Calculations on Cd4 S3 Se1 (P-43m, cubic) with PET-OMAD-S (machine-learned potential) yield a highest zone-center phonon frequency of the computed cell of 271.9 cm-1 and a CdSe–CdS mixing energy (F-43m endmembers as reference) of 4.025 meV per atom.